We ran PBE0-D3(BJ)//ωB97X-D3(BJ) on gaseous HfH2Cl (name: chlorodihydridohafnium) (remark: not checked against measurements) and found that its vertical ionisation energy (VIE) is 7.95 eV, its adiabatic ionization energy is 7.40 eV, its vertical electron affinity is 0.65 eV, its electron affinity (adiabatic) is 0.75 eV and its anion VDE is 1.09 eV.
We ran DFT (r2SCAN) on H interstitial near the amorphous Al2O3/amorphous In3GaZn2O8 interface (depth of 2.8 Å in amorphous In3GaZn2O8 from interface 1, 1 O neighbor(s) in charge state +1, 1 In and 1 Zn neighbor(s) in charge state -1, EF = E_VBM of a-In3GaZn2O8, referenced to molecular H2) (remark: one site in one model; its depth differs with its charge; not checked against measurements) and found that its formation energy, charge state +1 is -1.83 eV.
When the gas-phase dissociative electron attachment e⁻ + ZrCp2 → ZrCp + Cp⁻ is calculated with r2SCAN-D4//ωB97X-D3(BJ) (remark: not checked against measurements; a ground state's spin is unsure), the thermochemical threshold Eth(0 K) is 2.92 eV.
When the reaction O2* → 2 O* on Si-terminated MnP-type RhSi(011) (axes b < a < c) is calculated with harmonic transition-state theory on optB88-vdW//rev-vdW-DF2 (remark: the same calculation in rev-vdW-DF2 missed its lab check on barriers; it probably has a faster way to split), the 200 °C forward rate constant, log10(k/s⁻¹) is 13.0, the 300 °C forward rate constant, log10(k/s⁻¹) is 13.1, the 400 °C forward rate constant, log10(k/s⁻¹) is 13.1, the log10(k_rev/s⁻¹) at 300 °C, per site at unit coverages is -7.6 and the log10 of the reaction probability per incident gas molecule at 300 °C is 0.0.
When the reaction [C6H6N]* + TiCl4 → Cl* + [C6H6N]TiCl3 at a full inhibitor layer of aniline (bound by aniline → C6H6N* + ½ H2; 4.5 per nm²) on clean (100)-oriented TiN surface (1.78 nm² supercell) is calculated with rev-vdW-DF2//r2SCAN+rVV10 (remark: not checked against measurements; from a constrained structure, not a true saddle; its electronic state is in doubt; the true top may be higher), the surface reaction barrier starting from the adsorbed state is 2.71 eV.
We ran RPBE on rescaled rev-vdW-DF2 geometries on the Ge_Al defect 4.4 Å beneath the Al/Ir-terminated (110) surface of IrAl (remark: the same calculation in rev-vdW-DF2 missed its lab check on pure metals) and found that its substitution energy E_sub (Ge on the Al site, elemental solid reference states) is 2.10 eV.
When an O atom (bonded to 1 Si at 1.59 Å and 1 In at 2.00 Å with an angle of 144°; 2.6 Å from the defect's centre; 1.1 Å into the amorphous SiO2 from the interface) at an O vacancy (charge +2; 1.3 Å into the amorphous InGaZnO4 from the interface) in a stack of amorphous InGaZnO4 with an amorphous SiO2 overlayer is calculated with r2SCAN ΔSCF on HSE06 geometries (remark: atoms' shifts narrowly missed their lab check; one small model of the interface; includes a wider rearrangement of the stack; atoms move off their sites; includes this model's interface dipole; not converged with the cell's size), the O 1s core-level shift with respect to the mean binding energy in the interior of a-InGaZnO4 without the defect is 0.65 eV.
We ran r2SCAN ΔSCF on a Zn atom occupying an Y lattice site (Zn_Y) in bixbyite Y2O3 (charge -1, on the Y site with 6 O at 2.28 Å, atom: Y with 6 O at 2.23 to 2.34 Å, 3.4 Å from the defect) (remark: such values missed their lab check, which had only other elements) and found that its Y 3d XPS chemical shift vs. the equivalent site in the defect-free crystal is -0.37 eV, its Y 3d core-level binding energy shift relative to the average over Y sites in the perfect crystal is -0.39 eV, its Y 3d initial-state CLS vs. the equivalent site in defect-free bulk is -0.35 eV and its final-state contribution to the Y 3d core-level shift relative to the same site in the perfect crystal is -0.02 eV.
We ran optB88-vdW//rev-vdW-DF2 on the dissociation of adsorbed SiClCH3 into adsorbed CH3 and adsorbed SiCl on the Ru/Si-terminated (110) surface of CsCl-type RuSi (remark: the same calculation in rev-vdW-DF2 missed its lab check) and found that its reaction barrier measured from the adsorbed reactant is 1.18 eV.
When gaseous SnCl2(OiPr) (name: dichloro(isopropoxo)tin) is calculated with ωB97M-V//ωB97X-D3(BJ), the anion relaxation energy (E_relaxed − E_neutral geometry) is -0.90 eV.
When the gas-phase reaction CF4 → CF3 + F is calculated with CCSD(T)//PBE0-D3(BJ), the bond-breaking enthalpy at 298 K is 540.4 kJ mol⁻¹.
When the aqueous cleavage of the Si-Si bond of Si(OH)3-SiH3 (a cluster model of silicon) by water (helped by F⁻) (3 further explicit waters, etchant at 1 mol/L, associative path) is calculated with ωB97M-V/SMD//B3LYP-D4 (remark: this method missed its lab check), the contribution of the gas-phase electronic energy to Δ‡G at T = 25 °C is -75.9 kJ mol⁻¹, the implicit solvation contribution to the free energy barrier at 25 °C is 87.8 kJ mol⁻¹, the zero-point correction to the Gibbs free energy barrier at 25 °C is 4.6 kJ mol⁻¹, the thermal enthalpy part of the Gibbs energy barrier at 25 °C is -2.6 kJ mol⁻¹ and the entropy term (-TΔS) of the free energy barrier at 25 °C is 58.0 kJ mol⁻¹.
We ran rev-vdW-DF2 on TiCl4 adsorbed on Al-terminated γ-TiAl(110) and found that its vibrational zero-point energy change accompanying adsorption is 0.01 eV, its sum of net atomic Bader charges over the adsorbate is -1.80 e, its change in work function due to adsorption of one adsorbate per 1.37 nm² is 0.43 eV and its highest harmonic vibrational frequency of the adsorbate is 305 1/cm.
We ran transition-state theory on CCSD(T)//PBE0-D3(BJ) on the gas-phase reaction Zn(OtBu)2 + NH3 → Zn(NH2)(OtBu) + tBuOH (remark: not checked against measurements; the saddle lies below the separated products; the reactants first form a complex; the barrier from the reactants' complex may be much higher) and found that its decadic logarithm of the rate per molecule (s⁻¹) at T = 200 °C with 100 Pa of the co-reactant is 2.4, its decadic logarithm of the rate per molecule (s⁻¹) at T = 300 °C with 100 Pa of the co-reactant is 2.4 and its decadic logarithm of the rate per molecule (s⁻¹) at T = 400 °C with 100 Pa of the co-reactant is 2.3.
We ran HSE06 ΔSCF on HSE06+D3(BJ) geometries on a Hf atom (bonded to 7 O at 1.98 to 2.34 Å; 2.0 Å from the defect's centre; 2.9 Å into the amorphous HfO2 from the interface) at an O dangling bond (backed by two Hf) (charge -1; 1.6 Å into the amorphous HfO2 from the interface) in a stack of amorphous HfO2 on single-layer WSe2 (remark: atoms' shifts narrowly missed their lab check; one small model of the interface; the frozen core made Hf's shifts 21% too large in test molecules) and found that its Hf 4f core-level shift with respect to the mean binding energy in the interior of a-HfO2 without the defect is 0.07 eV.
We ran DFT (r2SCAN) on an O atom (bonded to 1 In, 1 Ga and 1 Zn; 3.79 Å from the defect) at an O vacancy (charge 0; the missing O was bonded to 2 In, 1 Ga and 1 Zn; nearest metals Ga at 2.0 Å, Zn at 2.5 Å, In at 2.6 Å, In at 2.9 Å and Zn at 3.3 Å) in low-density a-InGaZnO4 (ρ = 4.75 g/cm³) (remark: not checked against measurements; a learned potential made the glass; with the core hole its sign may differ) and found that its initial-state O 1s core-level shift (CLS) from the mean O binding energy in the defect-free film is -0.33 eV and its defect-induced initial-state shift in the O 1s binding energy of the same atom is 0.08 eV.